Computed values

Formula  Symmetry  Method  Volume [Å³/atom]
NiPdSn2Ti2  Pm, No. 6  r2SCAN  18.4